[r2SCAN] Rb2B10O14(OH)4·H2O in P-1: valence-band separation E_v1 − E_v2 = 0.01 eV
[r2SCAN] AuBaZn3 in I4mm: ρλ figure of merit along the worst transport axis = 24.5 ×10⁻¹⁶ Ω m²
[r2SCAN] C3NO3Sc8 in R-3m: 2p orbital population per N atom (occupied states) = 4.3, normalized first moment of the occupied N 2p projected density of states about E_F = -4.25 eV
[r2SCAN+rVV10 shifted to the HSE06 gap] Rb2TlAs in P21/m: calculated absorption onset relative to the band gap = 0.01 eV, direct absorption onset at α = 10 μm⁻¹ = 1.58 eV, direct-transition absorption coefficient α(589 nm) = 24 per μm, maximum theoretical PV efficiency for a 0.5-micrometer-thick absorber (direct absorption only) = 30.1 %
[r2SCAN] Mg3AgIn12 in P4/mmm: density of states at the Fermi level = 0.40 per eV per atom
[r2SCAN] Y3Pt2AgIn3 in P-62m: ρλ figure of merit along the worst transport axis = 31.3 ×10⁻¹⁶ Ω m²
[r2SCAN] Ga3In2Mg in C2/c: free-carrier plasma energy without interband screening = 7.72 eV, minimum principal-axis bare plasma energy ħω_p,min = 6.96 eV, first (lowest) plasmon energy = 12.38 eV, Q_LSP (−ε′/ε″) at 633 nm = 1.8, solar-weighted absorptance of an optically thick sample = 12 %, visible light transmission (VLT) through a 10 nm film = 12 %
[HSE06] O6Ra3Se in R-3: calculated energy gap = 4.31 eV
[r2SCAN] CCrY2Zn in P4/mmm: shear elastic modulus = 65.5 GPa, elastic modulus = 159 GPa, transverse contraction ratio = 0.21, ρ = 5.27 g/cc, bulk modulus under hydrostatic loading = 91.5 GPa, A_U = 0.50
[r2SCAN] InRu5Sc6 in Immm: formation energy = -0.60 eV per atom
[r2SCAN] Co4Ga5Pd in P4/mmm: Co 3d contribution to N(E_F) in states per eV per Co atom = 0.53, Pd 4d contribution to N(E_F) in states per eV per Pd atom = 0.23, Ga 4s contribution to N(E_F) in states per eV per Ga atom = 0.021, Ga 4p contribution to N(E_F) in states per eV per Ga atom = 0.15
[r2SCAN shifted to the HSE06 gap] alpha-phosphorus(V) nitride in C2/c: direct absorption onset at α = 1 μm⁻¹ = 5.35 eV, calculated absorption onset relative to the band gap = 0.29 eV, direct absorption onset at α = 10 μm⁻¹ = 6.09 eV, direct-transition absorption coefficient α(589 nm) = 0.00 per μm, maximum theoretical PV efficiency for a 0.5-micrometer-thick absorber (direct absorption only) = 0.0 %